First-principles data

formula  space group  functional  remark  result  expt.
Sn3N4  I-43d  r²SCAN  -  density 6.558 g/cm³; mean distance to the nearest neighbour 2.054 Å; lattice constant a 7.474 Å; shortest distance from Sn to another atom 2.054 Å  Sn3N4 (γ, spinel, Fd-3m): density 7.42 g/cm³
Pb₂HfZrO₆  P4/mmm  r²SCAN  doubtful  hole mass (harmonic mean over directions) 0.757 m_e  -